- KLiHgF6 (P312), neutral native K interstitial, 27-atom supercell, referenced to the pure elements: MS-PBEl (remark: doubtful: it includes the strain energy of another functional's geometry) defect formation enthalpy ΔH_f -4.86 eV
- Fe2CoPdNi2, (100) film, about 11 Å thick (on the ordered crystal's own axes): BLYP vacuum work function 3.69 eV
- (110)-oriented MgNbRuAl surface (F-43m), t_film = 8.8 Å: DFT-r2SCAN mean distance to the closest neighbouring atom 2.602 Å, separation of the film's two opposite outermost atomic planes 8.268 Å, shortest interatomic distance 2.517 Å
- HfPt2S3Se3 (P3m1), P substituting for S (site 1 of 3), substituted fraction x = 1/12: HSE06+D3(BJ) calculated HOMO-LUMO gap 0.000 eV
- LaSc2Ga4 (Immm): DFT-PBEsol density of states N(E) averaged over approximately E_F ± 0.2 eV 0.664 states/eV per atom
- Hf4SbAs2P (P-6m2), Bi substituting for Sb, substituted fraction x = 1/4: mBEEF density of states N(E) averaged over approximately E_F ± 0.4 eV 0.268 states/eV per atom
- (001)-oriented Sc2Ni6Si surface (C2/m), t_film = 10.7 Å: SevenNet-l3i5 (machine-learned potential) surface energy per unit area 1.42 J m-2
- NbIr7 (Fm-3m): r2SCAN+SOC density of states N(E) averaged over approximately E_F ± 0.4 eV 0.724 states/eV per atom